Calculated properties

ordered Mg<sub>0.5</sub>Cd<sub>0.5</sub>O (010) surface (#59), film thickness 9.0 Å / GGA-PBEsol / electron affinity 3.7 eV